First-principles data

With HSE06 on r2SCAN geometries, we obtain for a Ga atom (bonded to 4 O; 3.42 Å from the defect) at interstitial H (charge -1; as a hydroxyl; nearest metals Ga at 2.5 Å, Ga at 2.7 Å, In at 2.7 Å, Ga at 3.3 Å and Zn at 3.3 Å) in low-density a-InGaZnO₄ (ρ = 5.24 g/cm³) (remark: such values missed their lab check; a learned potential made the glass; metals trap two of the electrons, and in HSE06 such forms are almost never as stable as charge +1; includes a lasting rearrangement of the glass) a ⁷¹Ga quadrupolar coupling constant C_Q of 15.3 MHz.
Calculations on a C atom (in C6H17N2OZr; bonded to 3 H and N; C-N 1.45 Å) of the adsorbed product of the step O-Zr(NEtMe)3* + H2O → O-Zr(NEtMe)2(OH)* + HNEtMe (earlier: Zr(NEtMe)4 binds at O-H and loses NEtMe as HNEtMe) on (101) surface of α-cristobalite SiO₂ with a single-silanol density of 4.9 nm⁻² (coverage 0.61 per nm²) with HSE06 ΔSCF on r2SCAN+rVV10 geometries (remark: its lab check passed, but had no case like this; the product may have lower forms) yield an E_B(C 1s) (adsorbate-free surface E_vac = 0, calibrated to one experimental line) of 291.15 eV.